DFT results

formula & space group & case & functional & remark & result \\
\hline
olivine Mn$_{2}$GeS$_{4}$ (110) & - & outermost layer 2 S, subsurface GeS$_{2}$ & DFT-r2SCAN & - & E$_{CBM}$ − E$_{SS}$ (lowest unoccupied surface state) 0.91 eV; mean in-plane tensile surface stress 1.5 N/m \\
Zr5AlPb2 & I4/mcm & Al and Pb on each other's sites, charge: 0 & DFT-r2SCAN & - & energy cost of swapping two nearby atoms 0.61 eV \\
trigonal AlGeO$_{3}$ (10$\bar{1}$0) & #162 & outermost layer AlO$_{2}$, subsurface Ge$_{2}$O$_{2}$, from the bulk band edges & DFT-HSE06 & - & EA 2.49 eV \\
trigonal HfNb$_{2}$C$_{3}$ (0001) & #164 & outermost layer half a layer of Hf, subsurface C & DFT-r2SCAN & - & displacement of surface hafnium atoms away from the middle of the slab -0.25 angstrom \\
tetragonal Li$_{4}$UO$_{5}$ & #87 & Zn substituting for Li, growth conditions giving the lowest defect formation energy & r²SCAN with HSE06 band edges & further charges may be stable & charge-state +1 formation energy (E$_{F}$ at the VB maximum) -2.22 eV; charge-state 0 formation energy (E$_{F}$ at the VB maximum) 0.61 eV \\
Ti2Ir2BiAs & Pm & Sn on As's site, site 1b at 0.62 0.5 0.39, in the growth that favours it most & r²SCAN with HSE06 band edges & - & charge-state 0 formation energy (E$_{F}$ at the VB maximum) 0.09 eV; charge-state -1 formation energy (E$_{F}$ at the VB maximum) 0.10 eV \\
rhombohedral MgAl$_{2}$Se$_{4}$ & #166 & Be substituting for Al & r²SCAN+rVV10 with HSE06 band edges & further charges may be stable & unpaired electron count at charge 0 1; unpaired electron count at charge -1 0.00 \\
monoclinic BaSn$_{2}$O$_{3}$ (111) & #15 & outermost layer Sn, subsurface Ba, from the bulk band edges & DFT-HSE06 & - & IP 4.08 eV \\
WO$_{0.744}$S$_{1.256}$ & #160 & random solid solution & r²SCAN+rVV10 & - & enthalpy of formation -1.30 eV atom⁻¹ \\
orthorhombic Si$_{2}$N$_{2}$O & #36 & nitrogen–silicon divacancy & DFT-HSE06 & v_N–v_Si can rearrange into a lower defect; shallow levels aren't counted & most positive stable net charge 2 e \\
monoclinic La$_{3}$AlCrS$_{7}$ (001) & #4 & outermost layer S, subsurface S and La & DFT-r2SCAN & - & local magnetic moment of the topmost Cr atoms 3.24 μ_B \\
alpha-B$_{6}$O & - & F substituting for O & r²SCAN with HSE06 band edges & - & free-to-bound emission linewidth at room temperature (hole capture in charge state 0) 0.29 eV \\
ternary skutterudite Rh$_{2}$Ge$_{3}$Se$_{3}$ (01$\bar{1}$2) & - & outermost layer Se, subsurface 2 Ge and, on the other side, outermost layer Ge, subsurface Ge$_{2}$Se$_{2}$ & DFT-r2SCAN & - & mean specific surface energy 1.11 J/m^2; tensile surface stress averaged over both faces and all in-plane directions 0.2 N/m \\
cubic MgHfRhIr (100) & #216 & outermost layer half a layer of MgHf, subsurface RhIr & DFT-r2SCAN & - & mean in-plane tensile surface stress 3.6 N/m \\
hexagonal SrGaSn (10$\bar{1}$0) & #194 & outermost layer 0.5 Sr (out of 2 Sr), subsurface Ga (out of GaSn), Sn (out of GaSn), 1.5 Sr (out of 2 Sr) and GaSn & DFT-r2SCAN & - & work function φ 3.03 eV \\
C-type Tm$_{2}$O$_{3}$ (110) & - & outermost layer Tm, subsurface 3 O, from the bulk band edges & DFT-r2SCAN & 4f levels left out & EA 0.65 eV \\
TbCo2B2 & I4/mmm & (001)-oriented surface, B termination above 2 Co & DFT-r2SCAN & - & work function φ 5.47 eV \\
AgMg2InSe4 & I-42m & Mg on Ag's site, in the growth that favours it most & r²SCAN+rVV10 with HSE06 band edges & - & formation energy with the Fermi level at midgap 0.02 eV \\
YP$_{0.5}$V$_{0.5}$O$_{4}$ & #141 & random solid solution & DFT-HSE06 & - & energy of the lowest conduction band near the k-point (0, 0, 0.19) above the valence-band top 4.82 eV; energy of the lowest conduction band near the k-point (0.36, 0.36, 0) above the valence-band top 5.18 eV \\
β-Ga$_{2}$O$_{3}$ & #12 & Ti substituting for Ga paired with a H interstitial & DFT-r2SCAN & - & (+2/+1) thermodynamic transition level above the valence band edge 2.60 eV \\
B-Nb2O5 & C2/c & - & r²SCAN with HSE06 band edges & - & p-type doping limit above the VBM 1.82 eV; depth of the n-type pinning level below E$_{C}$ -0.35 eV \\
h-BN & #194 & Al substituting for B paired with Al substituting for B & PBE0 & Al_B–Al_B(0) has rearranged away from the named sites & E$_{bind}$ (energy released on pairing) for $\mathrm{Al_{B}}^{0}$ + $\mathrm{Al_{B}}^{0}$ → ($\mathrm{Al_{B}}$–$\mathrm{Al_{B}}$)$^{0}$ 0.44 eV \\
double perovskite Ba$_{2}$LuSbO$_{6}$ (111) & - & outermost layer half a layer of Lu, subsurface BaO$_{3}$, from the bulk band edges & DFT-HSE06 & - & EA -1.42 eV \\
orthorhombic K$_{2}$BeF$_{4}$ (001) & #62 & outermost layer K, subsurface 2 F, from the bulk band edges & DFT-r2SCAN & - & EA -0.84 eV \\